Calculated properties

Within DFT-r2SCAN, NbMoGe2Si2 (Amm2) is found to have a density of states within about 0.2 eV of the Fermi energy of 0.286 states/eV per atom.